Formula, Symmetry, System, Method, Remark, ¹⁷O A-tensor eigenvalue of smallest magnitude [MHz], Oxygen-17 hyperfine interaction tensor eigenvalue with the middle absolute value [MHz], ¹⁷O principal hyperfine coupling constant (largest in magnitude) [MHz], Core contribution to the ¹⁷O Fermi contact term [MHz]
MgO, -, "Cr incorporated on the Mg sublattice (CrMg), charge +1, spin 3/2, about Oh symmetry, nucleus: O with 1 Cr at 2.02 Å and 5 Mg at 2.12 to 2.21 Å, 2.02 Å from the atom with the most spin, mean of 6 alike", HSE06, -, -0.45, -0.45, 4.35, 0.38
quartz-type GeO2, -, "N–H defect pair (N(O)–H(i)), charge +1, spin 1/2, about C1 symmetry, nucleus: O with 2 Ge at 1.74 to 1.75 Å, 3.28 Å from the atom with the most spin", HSE06, -, -0.89, -0.91, -4.28, 0.70
monoclinic ZrO2, -, "Li incorporated on the Zr sublattice (LiZr), charge -2, spin 1/2, about C1 symmetry, nucleus: O with 2 Zr at 2.17 to 2.23 Å and 1 Li at 2.18 Å, with the most spin", HSE06, this charge is never the stable one, 89.0, 89.7, -301, 111
tetragonal HfSiO4, No. 141, "Si–Si defect pair (SiHf–SiHf), charge -1, spin 1/2, about C1 symmetry, nucleus: O with 2 Si at 1.66 to 1.67 Å and 1 Hf at 2.31 Å, 1.67 Å from the atom with the most spin", HSE06, this charge is never the stable one, -31.1, -31.6, -50.2, 4.23
ordered Hf0.5Zr0.5O2, No. 7, "Co incorporated on the Hf sublattice (CoHf), polar orthorhombic phase, Hf and Zr in alternate (001) planes, charge +1, spin 1, about C1 symmetry, nucleus: O with 1 Co at 1.89 Å, 1 Zr at 2.48 Å and 1 Hf at 2.55 Å, 1.89 Å from the atom with the most spin", HSE06, "a lower, rearranged state exists; the ground state is unsure", 31.6, 37.0, -158, 56.6
alpha-Al2O3, -, "Ir incorporated on the Al sublattice (IrAl), charge -1, spin 1/2, about C1 symmetry, nucleus: O with 4 Al at 1.85 to 2.01 Å, 4.75 Å from the atom with the most spin", HSE06, -, -4.58, -4.59, -7.62, 0.65
cubic Y2O3, Ia-3, "F on O's site next to Zr on Y's site, charge +1, spin 1/2, on the Y site with 6 O at a mean 2.28 Å, about C1 symmetry, nucleus: O with 1 Zr at 2.06 Å and 3 Y at 2.27 to 2.33 Å, 2.06 Å from the atom with the most spin", HSE06, -, -5.05, -5.43, -23.0, 3.53
GaAs, -, "O–Si defect pair (OAs–SiGa), charge +1, spin 1/2, about C1 symmetry, nucleus: O with 1 Si at 1.62 Å and 1 Ga at 1.98 Å, part of the defect, 3.08 Å from the atom with the most spin", HSE06, this charge is never the stable one, -83.2, -83.4, -96.7, 1.86
α-quartz SiO2, No. 154, "Ge–K defect pair (Ge(Si)–K(i)), charge 0, spin 1/2, about C1 symmetry, nucleus: O with 2 Si at 1.60 to 1.63 Å, 4.32 Å from the atom with the most spin", HSE06, this charge is never the stable one, -3.52, -3.63, -8.89, 1.28
monoclinic Ga2O3, -, "Fe–S defect pair (FeGa–SO), charge +2, spin 5/2, on the O site with 3 Ga at a mean 1.91 Å and the Ga site with 6 O at a mean 2.00 Å, about C1 symmetry, nucleus: O with 3 Ga at 1.88 to 2.11 Å and 1 Fe at 1.95 Å, 1.95 Å from the atom with the most spin", HSE06, -, -7.73, -8.32, -18.8, 3.81
ZnO, -, "Pd incorporated on the Zn sublattice (PdZn), charge +1, spin 3/2, about C3v symmetry, nucleus: O with 4 Zn at 1.96 to 1.97 Å, 5.0 Å from the atom with the most spin, mean of 3 alike", HSE06, -, -0.24, -0.24, -1.57, 0.30
monoclinic HfO2, P21/c, "C on O's site next to Sc on Hf's site, charge 0, spin 1/2, on the O site with 3 Hf at a mean 2.08 Å, about C1 symmetry, nucleus: O with 3 Hf at 2.04 to 2.11 Å, 2.73 Å from the atom with the most spin", HSE06, -, -6.50, -6.68, -25.2, 4.96